Simulation summary

hydrolysis of the Si–C bond of Si(OSiH3)3-CH3 (a low-k organosilicate cluster model) in aqueous solution, associative mechanism, in pure water, 3 extra water molecules treated explicitly by PBE0-D3(BJ)/SMD//B3LYP-D4 (remark: this method missed its lab check) -> Gibbs free energy barrier at 25 °C (largest rise from the reactants or any preceding minimum) 200.1 kJ mol⁻¹, log10 of the per-bond transition state theory rate in s⁻¹ at 25 °C in pure H2O -22.3
Si0.5Ge0.5(100)-(2×1), with one H on each dimer atom, surface Si atom (bonded to Si and 2 Ge, and to Si of the adsorbate; 0.1 Å below the adsorbate-free surface's top heavy atom) beside the adsorbed product of the step Si-H* + SiH2Cl2 → Si-SiH2Cl* + HCl, coverage 0.82 per nm² by r2SCAN ΔSCF on r2SCAN+rVV10 geometries (remark: its lab check passed, but had no case like this; one random arrangement of the alloy; the product may have lower forms) -> EB(Si 2p3/2) (adsorbate-free surface E_vac = 0, calibrated to one experimental line) 103.98 eV, EB(Si 2p3/2) − EB(substrate Si 2p3/2) 0.03 eV, initial-state part of BE(Si 2p3/2) − BE(substrate Si 2p3/2) -0.09 eV, relaxation contribution to the Si 2p3/2 chemical shift with respect to the substrate peak 0.12 eV